Simulation summary

r2SCAN meta-GGA predicts that an O atom (neighbours Ga at 1.91 Å (which has 4 O), Zn at 1.97 Å (4 O), Zn at 2.04 Å (4 O), In at 2.32 Å (4 O); 3.29 Å from the defect) at an O vacancy holding one H (charge 0; as H on metal; the missing O was bonded to 1 In, 1 Ga and 1 Zn; nearest metals Zn at 2.1 Å, Ga at 2.2 Å, In at 2.3 Å, Zn at 2.8 Å and In at 3.0 Å) in amorphous InGaZnO4 of low density (5.24 g/cm³) (remark: a learned potential made the glass; this form is never the stable one in HSE06) has a net s spin on the atom (in its PAW sphere) of 0.012 electrons and a net p spin on the atom (in its PAW sphere) of 0.061 electrons. optB88-vdW//r²SCAN+rVV10 gives the reaction Hacac → acac* + H* (by O-H scission; Hacac = acetylacetone (enol)) on amorphous HfO₂ film surface with an areal OH density of 6.7/nm² (A = 1.19 nm² per cell) (remark: r2SCAN+rVV10 missed its lab check on barriers; one patch of a glass that a learned potential made) an activation barrier (from the adsorbed state) of 0.30 eV and a transition-state energy (relative to the separated reactants) of -1.15 eV. r²SCAN-D4//ωB97X-D3(BJ) gives the gas-phase oxidative addition Co(CH2CHCH2)(CO)2 + H2 → CoH2(CH2CHCH2)(CO)2 (remark: the same calculation in ωB97M-V missed its lab check on activation energies) a transition-state enthalpy at 298 K (relative to the separated reactants, singlet path, step 1 of 2) of -2.5 kJ/mol. r²SCAN with a full core hole predicts that an O atom (neighbours In at 2.15 Å (which has 5 O), In at 2.16 Å (5 O), In at 2.30 Å (6 O), In at 2.33 Å (6 O); 1.95 Å from the defect) at an O vacancy (charge +2; the missing O was bonded to 4 In; nearest metals In at 2.0 Å, In at 2.2 Å, In at 2.3 Å, In at 3.0 Å and Ga at 3.2 Å) in amorphous In-Ga oxide (In:Ga = 3:1) (remark: such values missed their lab check; a learned potential made the glass) has a shift of the onset of the O K-edge absorption (relative to the same atom without the defect) of -0.22 eV and a shift of the centroid of the O K-edge absorption (relative to the same atom without the defect) of -0.17 eV.